With HSE06, we obtain for interstitial O at the interfaces of SiO2 on both polar surfaces of Al0.25Ga0.75N (0.5 Å into the amorphous SiO2 from interface 2, the N face, (000-1), of Al0.25Ga0.75N against SiO2, bonded to 1 Ga + 1 Si at charge +2, bonded to 1 Ga + 1 Si at charge -2) (remark: one site in one model; its depth differs with its charge) a net spin moment, q = -1 of 1 μ_B, a minimum bond length at the O atom (O–Si bond), charge state -1 of 1.649 Å, an IAO partial charge on O (charge state -1) of -0.48 e and a largest atomic Hirshfeld spin population, on O, charge state -1 of 0.87 μ_B.

Calculations on a silicon vacancy near the interface between SiO2 and Si(001) in model 3 (7.6 Å into the Si from interface 1, at a site bonded to 4 Si) with HSE06 (remark: one site in one model) yield a net spin moment, q = +2 of 0.00 μ_B and a shortest Si–Si internuclear distance across the vacancy with defect charge q = +2 of 3.12 Å.

With HSE06, we obtain for Ni on S's site in free-standing monolayer 1T-HfS2 (remark: such sites, shapes and spins missed their lab check) a total magnetic moment (spin only) in charge state +2 of 2 μ_B, a nearest-neighbour Ni–S distance in charge state +2 of 2.30 Å, a height of nickel above the surface atomic plane of the 2D layer (charge state +2) of 0.40 Å, a Bader charge on Ni (q = +2) of 0.20 e, a total magnetic moment (spin only) in charge state +1 of 1 μ_B and a nearest-neighbour Ni–S distance in charge state +1 of 2.52 Å.

Calculations on a near-interface V_Si in the HfO2/SiO2/Si(110) gate stack (6.5 Å into the Si from interface 1, the upper (110) face of Si against SiO2, at a site bonded to 4 Si) with HSE06 (remark: one site in one model) yield a net spin moment, q = +1 of 1 μ_B, a shortest Si–Si internuclear distance across the vacancy with defect charge q = +1 of 2.72 Å and a largest atomic Hirshfeld spin population, on Si, charge state +1 of 0.43 μ_B.

Calculations on the N_O defect near the polar-face SiO2/4H-SiC interface (0.9 Å into the amorphous SiO2 from interface 1, the Si face, (0001), of 4H-SiC against SiO2, at a site bonded to 2 Si) with HSE06 (remark: one site in one model; its rebonding leaves an atom further out short of a bond) yield a net spin moment, q = +2 of 1 μ_B, a minimum bond length at the N atom (N–C bond), charge state +2 of 1.429 Å, an IAO partial charge on N (charge state +2) of -0.56 e and a largest atomic Hirshfeld spin population, on N, charge state +2 of 0.42 μ_B.

With HSE06, we obtain for F-decorated O vacancy near the interface of amorphous Al2O3 on amorphous SiO2 (1.7 Å into the amorphous SiO2 from interface 1) (remark: one site in one model) a net spin moment, q = 0 of 1 μ_B, a minimum bond length at the F atom (F–Si bond), charge state 0 of 1.570 Å, an IAO partial charge on F (charge state 0) of -0.52 e and a largest atomic Hirshfeld spin population, on Si, charge state 0 of 0.31 μ_B.

Calculations on one Br atom on free-standing graphene with a four-atom hole (one C and its three neighbours) whose 6 rim atoms each carry one H (at the transition state for passing through) with r2SCAN+rVV10 yield a total spin magnetic moment of 1 μ_B.

With HSE06, we obtain for an O vacancy with added F near the interface of monoclinic HfO2(001) on amorphous SiO2 (5.9 Å into the monoclinic HfO2 from interface 1) (remark: one site in one model) a net spin moment, q = 0 of 1 μ_B, a minimum bond length at the F atom (F–Hf bond), charge state 0 of 2.211 Å, an IAO partial charge on F (charge state 0) of -0.48 e and a largest atomic Hirshfeld spin population, on Hf, charge state 0 of 0.32 μ_B.

With HSE06+D3(BJ), we obtain for an interstitial O atom close to the interface of amorphous HfO2 with single-layer MoS2 (3.7 Å into the amorphous HfO2 from interface 2, bonded to 1 Hf + 1 O at charge +1, bonded to 3 Hf at charge -2) (remark: one site in one model; its depth differs with its charge) a net spin moment, q = -2 of 0.00 μ_B, a minimum bond length at the O atom (O–Hf bond), charge state -2 of 1.984 Å and an IAO partial charge on O (charge state -2) of -0.75 e.

Calculations on interstitial H near the interface of Si3N4 on the polar faces of GaN (2.3 Å into the GaN from interface 1, the Ga face, (0001), of GaN against Si3N4, bonded to 1 N at charge +1, bonded to 2 Ga at charge -1) with HSE06 (remark: one site in one model) yield a net spin moment, q = 0 of 1 μ_B, a minimum bond length at the H atom (H–Ga bond), charge state 0 of 1.949 Å, an IAO partial charge on H (charge state 0) of 0.05 e and a largest atomic Hirshfeld spin population, on H, charge state 0 of 0.35 μ_B.

With RPBE-D3(0) on r2SCAN+rVV10 geometries, we obtain for one H atom on suspended single-layer 1H-MoS2 with one upper-face S replaced by O (where it lands from above) a total spin magnetic moment of 1 μ_B.

With HSE06, we obtain for interstitial Ge near the interface of HfO2/SiO2 on Si0.75Ge0.25(001) strained to Si (0.3 Å into the Si0.75Ge0.25 from interface 4, the lower (001) face of Si0.75Ge0.25 against SiO2, bonded to 3 Ge + 2 Si at charge +2, bonded to 1 Ge + 1 H + 1 Si at charge -1) (remark: one site in one model; the defect moves or rebonds away from this site) a net spin moment, q = -1 of 1 μ_B, a minimum bond length at the Ge atom (Ge–H bond), charge state -1 of 1.672 Å, an IAO partial charge on Ge (charge state -1) of 0.04 e and a largest atomic Hirshfeld spin population, on Ge, charge state -1 of 0.25 μ_B.

Calculations on Si-site Ga near the a-SiO2/a-InGaZnO4 interface (0.1 Å into the amorphous SiO2 from interface 1, at a site bonded to 4 O) with HSE06 (remark: one site in one model) yield a net spin moment, q = +1 of 0.00 μ_B, a minimum bond length at the Ga atom (Ga–O bond), charge state +1 of 1.809 Å and an IAO partial charge on Ga (charge state +1) of 1.10 e.

With HSE06, we obtain for W on Zn's site with added H near the interface of amorphous HfO2 on amorphous InGaZn4O7 (2.7 Å into the amorphous InGaZn4O7 from interface 1) (remark: one site in one model; its depth differs with its charge) a net spin moment, q = +5 of 0.00 μ_B.

Calculations on P vacancy (V_P) near the heterojunction of pseudomorphic In0.5Ga0.5As with InP(001) (2.3 Å into the InP from interface 1, at a site bonded to 4 In) with HSE06 (remark: one site in one model) yield a net spin moment, q = +3 of 0.00 μ_B and a shortest In–In internuclear distance across the vacancy with defect charge q = +3 of 5.10 Å.

With HSE06, we obtain for V_Al near the Al2O3/Al0.25Ga0.75N(0001) interface (3.4 Å into the Al0.25Ga0.75N from interface 1, the Ga face, (0001), of Al0.25Ga0.75N against Al2O3, at a site bonded to 4 N) (remark: one site in one model) a net spin moment, q = -2 of 1 μ_B, a shortest N–N internuclear distance across the vacancy with defect charge q = -2 of 3.53 Å and a largest atomic Hirshfeld spin population, on N, charge state -2 of 0.76 μ_B.

Calculations on an N dangling bond (backed by three Ga) with added OH near the interface of Al2O3 on GaN(0001) (1.3 Å into the GaN from interface 2, the N face, (000-1), of GaN against Al2O3) with HSE06 (remark: one site in one model; its depth differs with its charge) yield a net spin moment, q = 0 of 0.00 μ_B.

Calculations on P on N's site beside a vacancy of N in free-standing monolayer h-BN with HSE06 (remark: such sites, shapes and spins missed their lab check) yield a total magnetic moment (spin only) in charge state -1 of 0.0 μ_B, a nearest-neighbour P–B distance in charge state -1 of 1.85 Å and a Bader charge on P (q = -1) of -0.55 e.

Calculations on Si on As's site with added H near the interface of Al2O3 on As-terminated In0.5Ga0.5As(001) (3.8 Å into the In0.5Ga0.5As from interface 1, the upper As-terminated (001) face of In0.5Ga0.5As against Al2O3) with HSE06 (remark: one site in one model; the passivant doesn't stay bonded at the defect; its depth differs with its charge) yield a net spin moment, q = -1 of 1 μ_B and a largest atomic Hirshfeld spin population, on As, charge state -1 of 0.44 μ_B.

With HSE06, we obtain for a •N≡Ga3 dangling bond with an added F, near the interface of HfO2 on GaN(0001) (1.2 Å into the GaN from interface 2, the N face, (000-1), of GaN against HfO2) (remark: one site in one model; the passivant doesn't stay bonded at the defect; the defect moves or rebonds away from this site; its depth differs with its charge) a net spin moment, q = -2 of 0.00 μ_B, a minimum bond length at the F atom (F–Hf bond), charge state -2 of 2.121 Å and an IAO partial charge on F (charge state -2) of -0.46 e.

With rev-vdW-DF2 on r2SCAN+rVV10 geometries, we obtain for one C atom on free-standing graphene with a divacancy whose 4 rim atoms are replaced by N and O in turn (where it lands) a total spin magnetic moment of 1.4 μ_B.

With HSE06, we obtain for In on As's site near the interface of HfO2 on In-terminated InAs(001) (1.1 Å into the InAs from interface 2, the lower cation-terminated (001) face of InAs against HfO2, at a site bonded to 4 In) (remark: one site in one model) a net spin moment, q = +3 of 1 μ_B, a minimum bond length at the In atom (In–O bond), charge state +3 of 2.140 Å, an IAO partial charge on In (charge state +3) of 0.67 e and a largest atomic Hirshfeld spin population, on In, charge state +3 of 0.37 μ_B.

Calculations on a single arsenic vacancy near the interface of fully strained In0.5Ga0.5P on (001)-oriented GaAs (7.7 Å into the GaAs from interface 1, at a site bonded to 4 Ga) with HSE06 (remark: one site in one model) yield a net spin moment, q = +2 of 1 μ_B, a shortest Ga–Ga internuclear distance across the vacancy with defect charge q = +2 of 4.26 Å and a largest atomic Hirshfeld spin population, on Ga, charge state +2 of 0.21 μ_B.

With HSE06, we obtain for interstitial H at the interfaces of SiO2 on both polar surfaces of GaN (1.5 Å into the amorphous SiO2 from interface 1, the Ga face, (0001), of GaN against SiO2, bonded to 1 O at charge +1, bonded to 1 Ga at charge -1) (remark: one site in one model) a net spin moment, q = -1 of 0.00 μ_B, a minimum bond length at the H atom (H–Ga bond), charge state -1 of 1.542 Å and an IAO partial charge on H (charge state -1) of -0.12 e.

With HSE06, we obtain for interstitial H near the interface of Si2N2O on Si(001) (8.4 Å into the Si from interface 1, bonded to 2 Si at charge +1, bonded to 1 Si at charge -1) (remark: one site in one model) a net spin moment, q = -1 of 0.00 μ_B, a minimum bond length at the H atom (H–Si bond), charge state -1 of 1.676 Å and an IAO partial charge on H (charge state -1) of -0.24 e.

Calculations on a Si dangling bond (backed by two Si and one Ge, a centre of the Pb family) with Sb in place of the Si near the interface of SiO2 on strained Si0.75Ge0.25(001), lattice-matched in-plane to Si (0.9 Å into the Si0.75Ge0.25 from interface 1) with HSE06 (remark: one site in one model) yield a net spin moment, q = 0 of 0.00 μ_B, a minimum bond length at the Sb atom (Sb–Si bond), charge state 0 of 2.530 Å and an IAO partial charge on Sb (charge state 0) of 0.07 e.

Calculations on In on Al's site near the interface of amorphous Al2O3 on amorphous InGaZnO4 (4.5 Å into the amorphous Al2O3 from interface 2, at a site bonded to 5 O) with HSE06 (remark: one site in one model) yield a net spin moment, q = 0 of 0.00 μ_B, a minimum bond length at the In atom (In–O bond), charge state 0 of 2.021 Å and an IAO partial charge on In (charge state 0) of 1.33 e.